At the PBEsol on HSE06 geometries level, substitutional Cd (CdSi) in diamond cubic Si in Fd-3m (charge 0, spin 1, about C3v symmetry, nucleus: Si with 4 Si at 2.35 to 2.36 Å, 3.71 Å from the atom with the most spin, mean of 3 alike) (remark: the ground state is unsure) shows a Voronoi spin population of the atom of 0.022 electrons.